First-principles data

GGA-PBE gives Si5GeN8 in Pm, no. 6 (-1.5% biaxial strain in the (001) plane) a lattice constant a of 7.603 Å, a lattice constant b of 2.910 Å, a lattice constant c of 7.778 Å, a density of 3.593 g/cm3, an average nearest-neighbour interatomic distance of 1.740 Å and a shortest bond length from Si to its first coordination sphere of 1.724 Å.
GGA-PBE gives InScGaAlSe6 in R3 a formation energy from the elements of -0.8 eV/atom.
PET-OMAD-S (machine-learned potential) predicts that NaI in Cmmm, no. 65 (remark: doubtful: it includes the strain energy of another functional's geometry) has a total energy with respect to the NaCl-type structure of 116.7 meV per atom.
GGA-PBEsol gives GeS in R3m, no. 160 (-2% uniaxial strain along [0001]) an elastic strain energy of 1.284 meV per atom and a σ_uniaxial (tensile > 0) of -0.990 GPa.
DFT-LDA predicts that WSeS in P-6m2, no. 187 (-2.4% biaxial strain in the (0001) plane) has a directional harmonic mean hole mass ⟨1/m_h*⟩⁻¹ of 1.008 m_e.
HSEsol gives Pb3ZrHf2O9 in Pmm2 (on the lattice of Pb3ZrTi2O9) a computed E_g^dir of 3.616 eV.
MACE-MPA-0 (machine-learned potential) gives SnGe4Si in P3m1, no. 156 (-2.25% biaxial strain in the (11-20) plane, other dimensions held) (remark: without LO-TO splitting) a highest-frequency Γ mode without LO–TO splitting of 353 cm⁻¹.
HSE06@PBE gives TlNaCl2 in R-3m, no. 166 a computed electronic band gap of 4.1 eV.